DFT results

Q: What does MS1 give for O7Si2SrTi (Cmcm) (under uniaxial strain of +1.5% in the [001] direction)?
A: The volume is 13 Å³ per atom.

Q: What does PBEsol give for As6In7P (R3m) (under uniaxial strain of +2% in the [11-20] direction)?
A: The energy relative to the unstrained cell is 2.462 meV/atom and the uniaxial stress, positive in tension is 1.419 GPa.

Task: estimate the PET-OMat-S (machine-learned potential) result for MgSc2Sn (P4/mmm).
Answer: shear modulus (Hill average) 38.31 GPa, Young's modulus (Hill average) 95.78 GPa, elastic constant C11 110.7 GPa, elastic constant C12 30.29 GPa, elastic constant C13 50.97 GPa and elastic constant C33 89.25 GPa

Q: What does r2SCAN give for rutile titanium dioxide?
A: The energy relative to the anatase structure is 10.66 meV/atom.

Task: estimate the MACE-MPA-0 (machine-learned potential) result for MoTaW4 (P-3m1).
Answer: bulk modulus 339 GPa

Q: What does r²SCAN+rVV10 give for Mn3FeRu2Ni3Ga3 (Imm2)?
A: The formation energy is -0.3 eV per atom.

Q: What does BEEF-vdW give for La2RuAg (P21/m)?
A: The formation energy is -0.3 eV per atom.

Task: estimate the HSE06 result for Pt2Ru4TaW (C2/m).
Answer: formation energy -0.4 eV per atom

Q: What does MACE-MPA-0 (machine-learned potential) give for ordered Mo1.5W1.5Pt (C2)?
A: The bulk modulus is 238 GPa.

Q: What does PBEsol give for CdSnTe4Zn2 (I-4)?
A: The mean electron effective mass is 0.23 electron masses.

Task: estimate the HISS result for Al4RuTi (Amm2).
Answer: density of states within about 0.2 eV of the Fermi level 0.356 states/eV per atom

Task: estimate the HSE06 result for CaIr2Zr2 (I4/mmm).
Answer: density of states within about 0.2 eV of the Fermi level 0.542 states/eV per atom, shear modulus (Hill average) 32.77 GPa, Young's modulus (Hill average) 90.50 GPa, elastic constant C11 152.7 GPa, elastic constant C12 120.2 GPa and elastic constant C13 99.02 GPa

Q: What does SG4 give for 2H-AlAuO2 (P63/mmc)?
A: The calculated band gap is 0.7 eV.

Q: What does r2SCAN give for CCaNNi (P4/nmm)?
A: The lattice constant a is 3.443 Å, the lattice constant c is 7.414 Å, the density is 4.716 g/cm³ and the mean distance to the nearest neighbour is 1.788 Å.

Task: estimate the PET-OMat-S (machine-learned potential) result for CaO3Sr2 (P-3m1) (biaxially strained by -1% in the (0001) plane).
Answer: volume 16 Å³ per atom

Task: estimate the WC result for Al3Ga2As5 (Imm2).
Answer: volume 23 Å³ per atom